Ni2VTiSi3Ge (C2/m, no. 12) by N12 (remark: doubtful: it includes the strain energy of another functional's geometry) -> mixing enthalpy with respect to I4/mmm TiVNi2Si4 and I4/mmm TiVNi2Ge4 5.405 meV/atom
Ni2VTiSiGe3 (C2/m, no. 12) by DFT (LDA) (remark: doubtful: it includes the strain energy of another functional's geometry) -> mixing enthalpy with respect to I4/mmm TiVNi2Si4 and I4/mmm TiVNi2Ge4 13.66 meV/atom